First-principles data

| Compound | Space group | Case | Functional | Result |
|---|---|---|---|---|
| AlSbB2O6 | C2/c | (11-1) surface | r2SCAN+rVV10 | ionization potential 6.03 eV |
| Ni3In2Ga | P-6m2 | - | PBEsol | crystal density 8.36 g cm⁻³; DOS at the Fermi level 0.47 per eV per atom |
| Bi2SnCs5P | P21/c | - | Boltzmann equation in r2SCAN+rVV10 | wave-like tunneling fraction of the lattice thermal conductivity at room temperature from the Boltzmann transport equation with r2SCAN 34.66 %; κ_L,max/κ_L,min at room temperature (r2SCAN, BTE) 1.31; lowest directional κ_L at room temperature (r2SCAN, phonon BTE) 0.28 W/(m·K); r2SCAN BTE mode-averaged phonon linewidth normalized by frequency at room temperature 4.05 %; average κ_lat (r2SCAN+vdW, 300 K) 0.32 W/(m·K) |
| Cu2Co2Ti3Sb4 | P-4m2 | temperature: 300, bands: hse06, carriers: electrons, doping: 19 | phonons at Γ and the response to a field (r2SCAN) | DC dielectric constant specified in the AMSET settings 29.0; effective polar optical phonon energy 30 meV |
| Pd16S7 | I-43m | - | r²SCAN | magnetization M 0.00 μB/atom |
| Al2NiZr | Cmcm | - | r2SCAN+rVV10 | average volume per atom 15.5 A^3/atom |
| Pb2Se11 | P21 | - | r2SCAN+rVV10 | shear modulus 10 GPa; Young's modulus 27 GPa |
| Bi3Sb4(10-17) surface | R-3m | - | r2SCAN+D4 | γ_surf 0.34 J m⁻² |